{"compound": "RuO2", "space_group": "P42/mnm", "system": "-1.5% biaxial strain in the (001) plane", "method": "r²SCAN", "a-axis length [Å]": 4.413, "length of lattice vector c [Å]": 3.140, "mass density [g/cm³]": 7.227, "average nearest-neighbor distance ⟨dNN⟩ [Å]": 1.915, "minimum first-shell distance around Ru [Å]": 1.915, "longest Ru bond length in the first coordination shell [Å]": 1.980, "measured": "unstrained RuO2 (tetragonal, P42/mnm): a = 4.51, c = 3.11 Å, density = 6970 kg/m³ (298 K)"}
{"compound": "Ag2MgSiSe4", "space_group": "I-42m", "method": "HSE", "a-axis length [Å]": 5.781, "length of lattice vector c [Å]": 12.15, "mass density [g/cm³]": 4.777, "average nearest-neighbor distance ⟨dNN⟩ [Å]": 2.421}
{"compound": "LaCuAl3", "space_group": "Fmm2", "method": "GGA-PBEsol", "a-axis length [Å]": 6.038, "b [Å]": 6.015, "length of lattice vector c [Å]": 10.57, "mass density [g/cm³]": 4.905, "average nearest-neighbor distance ⟨dNN⟩ [Å]": 2.573, "average nearest-neighbor distance around La (CN = 16) [Å]": 3.322}
{"compound": "SnPd2Ca", "space_group": "R-3m", "system": "under uniaxial strain of +4.5% in the [1-100] direction", "method": "r²SCAN", "a-axis length [Å]": 4.730, "length of lattice vector c [Å]": 13.79, "mass density [g/cm³]": 7.172, "average nearest-neighbor distance ⟨dNN⟩ [Å]": 2.745, "minimum first-shell distance around Sn [Å]": 2.705, "longest Sn bond length in the first coordination shell [Å]": 2.823}
{"compound": "hexagonal BN", "method": "r²SCAN+rVV10", "a-axis length [Å]": 2.502, "length of lattice vector c [Å]": 6.459, "mass density [g/cm³]": 2.353, "average nearest-neighbor distance ⟨dNN⟩ [Å]": 1.445, "minimum first-shell distance around N [Å]": 1.445, "longest N bond length in the first coordination shell [Å]": 1.445, "measured": "a = 2.504, c = 6.6 Å (hexagonal, graphite-type), density = 2.28 g/cm³ (hexagonal)"}
{"compound": "W3Se2Te4", "space_group": "P-6m2", "system": "-2.4% uniaxial strain along [0001]", "method": "r²SCAN+rVV10", "a-axis length [Å]": 3.456, "length of lattice vector c [Å]": 21.02, "mass density [g/cm³]": 9.315, "average nearest-neighbor distance ⟨dNN⟩ [Å]": 2.659, "minimum first-shell distance around Te [Å]": 2.706, "longest Te bond length in the first coordination shell [Å]": 2.706}
{"compound": "InIrCa2N", "space_group": "P4/mmm", "method": "r²SCAN", "a-axis length [Å]": 5.104, "length of lattice vector c [Å]": 3.808, "mass density [g/cm³]": 6.715, "average nearest-neighbor distance ⟨dNN⟩ [Å]": 2.419, "average nearest-neighbor distance around In (CN = 8) [Å]": 3.184}
{"compound": "Ga2AlN3", "space_group": "P3m1", "method": "r²SCAN", "a-axis length [Å]": 3.154, "length of lattice vector c [Å]": 7.727, "mass density [g/cm³]": 5.202, "average nearest-neighbor distance ⟨dNN⟩ [Å]": 1.917, "minimum first-shell distance around Ga [Å]": 1.939, "longest Ga bond length in the first coordination shell [Å]": 1.964}